Computed values

MnTi$_{4}$Se$_{8}$ (R$\bar{3}$m) | AM05 | density of states N(E) averaged over approximately E$_{F}$ ± 0.4 eV: 0.547 states/eV per atom | spin polarisation in the vicinity of the Fermi level: 1.74 % | maximum site-projected spin moment: 3.966 μ_B
SnGa$_{3}$Cu$_{4}$La$_{2}$ (P$\bar{4}$m2) | HSE06 | density of states N(E) averaged over approximately E$_{F}$ ± 0.4 eV: 0.430 states/eV per atom
TaVCSe$_{2}$, 2D form | PBEsol | density of states N(E) averaged over approximately E$_{F}$ ± 0.4 eV: 0.265 states/eV per atom
rock-salt scandium(III) nitride, point defect $\mathrm{Re_{Sc}}$, 3.7% Re-doped | rMS-RPBEl (remark: doubtful: the cells may be in different spin or electronic states, so their differences needn't come from the stated change) | density of states N(E) averaged over approximately E$_{F}$ ± 0.4 eV: 0.121 states/eV per atom
PtNbS$_{4}$ (P$\bar{3}$m1), point defect $\mathrm{Cl_{S}}$ (next to 3 Nb), site fraction 1/16 | rVV10 | density of states N(E) averaged over approximately E$_{F}$ ± 0.4 eV: 0.351 states/eV per atom
Cu$_{3}$AgPt (I4mm), point defect $\mathrm{H_{i}}^{×}$, calculated in a cell of 25 atoms | PBEsol (remark: doubtful) | density of states N(E) averaged over approximately E$_{F}$ ± 0.4 eV: 0.374 states/eV per atom
GaY$_{2}$Si$_{2}$ (P4/mbm) | PBEsol | density of states N(E) averaged over approximately E$_{F}$ ± 0.4 eV: 0.360 states/eV per atom
In$_{8}$ZnAg$_{3}$ (Pm$\bar{3}$m) | r2SCAN | density of states N(E) averaged over approximately E$_{F}$ ± 0.4 eV: 0.374 states/eV per atom
orthorhombic copper germanium selenide, point defect $\mathrm{Sn_{Se}}$ (next to 2 Cu and 2 Ge), site fraction 1/15 | BEEF-vdW | density of states N(E) averaged over approximately E$_{F}$ ± 0.4 eV: 0.237 states/eV per atom
Ag$_{4}$CaSr$_{3}$ (P4/mmm), point defect $\mathrm{Pb_{Ag}}$, site fraction 1/16 | SOGGA | density of states N(E) averaged over approximately E$_{F}$ ± 0.4 eV: 0.649 states/eV per atom
GaRhMg$_{2}$ (P6$_{3}$/mmc), point defect $\mathrm{Rh_{i}}^{×}$, calculated in a cell of 32 atoms | vdW-DF-cx | density of states N(E) averaged over approximately E$_{F}$ ± 0.4 eV: 0.423 states/eV per atom
HfZrTi2N4 (P4/mmm) | HSE06 | density of states N(E) averaged over approximately E$_{F}$ ± 0.4 eV: 0.353 states/eV per atom